We ran DFT (PBE) on the (11-20) surface of Cd2ZnSTe2 [P3m1] (6.5 Å film) and found that its ionization potential is 5.32 eV.